{"compound": "MoTiN₂", "space_group": "No. 187", "method": "LDA", "N(E) within ~0.4 eV of EF [states/eV per atom]": 0.341}
{"compound": "SnSiGe", "space_group": "No. 51", "system": "(1,1) superlattice", "method": "r²SCAN", "N(E) within ~0.4 eV of EF [states/eV per atom]": 0.086}